DFT results

compound	space group	theory	remark	average volume per atom [Å^3/atom]
Ag4BiSb3O4S4	I4mm	r²SCAN+D3(BJ)	-	17
AgAl4Co2	No. 160	EAM (force field)	doubtful: it relaxed to a cell whose proportions differ from the given one's by over 8%	15
Ir8Ni	No. 71	r²SCAN	-	14
V5Ir4Pt	P4/mmm	r²SCAN	-	14